- ScIn4N5 in Cm, (010) surface, 5.3 Å film: DFT-HSE06 mean distance to the closest neighbouring atom 2.058 Å, film thickness (nucleus to nucleus) 3.644 Å, shortest interatomic contact 1.981 Å
- monoclinic Sn3In8(110) surface in C2/m, No. 12, d_slab = 13.0 Å: DFT-r2SCAN mean distance to the closest neighbouring atom 3.155 Å, film thickness (nucleus to nucleus) 12.04 Å, shortest interatomic contact 3.108 Å
- monoclinic ZrMg2O4(010) surface in C2/m, No. 12, d_slab = 5.0 Å: DFT-HSE06 mean distance to the closest neighbouring atom 1.922 Å, film thickness (nucleus to nucleus) 3.638 Å, shortest interatomic contact 1.866 Å
- monoclinic Sb5Se5S2(100) surface in C2/m, No. 12, d_slab = 13.1 Å: DFT-PBEsol mean distance to the closest neighbouring atom 2.611 Å, film thickness (nucleus to nucleus) 13.78 Å, shortest interatomic contact 2.465 Å
- tetragonal InAg2Au(100) surface in I4/mmm, No. 139, d_slab = 8.2 Å: DFT-r2SCAN mean distance to the closest neighbouring atom 2.889 Å, film thickness (nucleus to nucleus) 6.665 Å, shortest interatomic contact 2.825 Å
- ZrAuIn in P63/mmc, (11-20) surface, 7.2 Å film: DFT-r2SCAN mean distance to the closest neighbouring atom 2.832 Å, film thickness (nucleus to nucleus) 5.283 Å, shortest interatomic contact 2.714 Å
- tetragonal GaCoZr4(101) surface in P4/mcc, No. 124, d_slab = 6.2 Å: DFT-r2SCAN mean distance to the closest neighbouring atom 2.604 Å, film thickness (nucleus to nucleus) 4.761 Å, shortest interatomic contact 2.447 Å
- Pd3AuZn4 in P4/mmm, (110) surface, 8.2 Å film: DFT-r2SCAN mean distance to the closest neighbouring atom 2.611 Å, film thickness (nucleus to nucleus) 6.282 Å, shortest interatomic contact 2.540 Å
- trigonal GaInSSe in P3m1, No. 156, freestanding sheet, layer count 2: HSE06+D3 mean distance to the closest neighbouring atom 2.496 Å, thickness excluding van der Waals radii 13.30 Å, average layer-to-layer distance 8.328 Å
- tetragonal In2Ni2Ca(100) surface in I4/mmm, No. 139, d_slab = 4.3 Å: DFT-r2SCAN mean distance to the closest neighbouring atom 2.505 Å, film thickness (nucleus to nucleus) 2.444 Å, shortest interatomic contact 2.229 Å
- tetragonal Pb2AlHf5(101) surface in I4/mcm, No. 140, d_slab = 7.4 Å: DFT-r2SCAN mean distance to the closest neighbouring atom 2.871 Å, film thickness (nucleus to nucleus) 6.325 Å, shortest interatomic contact 2.759 Å
- Al4CoRu3, (100) slab, ~8 Å thick ({110} of the parent cubic lattice), outermost Al replaced by Ni: DFT-PBEsol (remark: doubtful) mean distance to the closest neighbouring atom 2.437 Å, thickness excluding van der Waals radii 6.256 Å, substituent–host NN distance in the slab 2.389 Å